Computed values

With PET-OMat-S (machine-learned potential), we obtain for YScCSe (P6$_3$mc, No. 186) (remark: without LO-TO splitting) a maximum zone-center phonon frequency (no LO-TO splitting) of 542 cm^-1. Calculations on ordered GaP$_{0.4}$Sb$_{0.6}$ (R3m, No. 160) with DFT (PBEsol) (remark: without LO-TO splitting) yield a maximum zone-center phonon frequency (no LO-TO splitting) of 349 cm^-1.